* the gas-phase dissociative ionization e⁻ + Zr(SiMe3)(OMe)3 → Zr(OMe)3 + SiMe3⁺ + 2 e⁻: ωB97M-V//ωB97X-D3(BJ) (remark: not checked against measurements) thermochemical threshold at 0 K 8.62 eV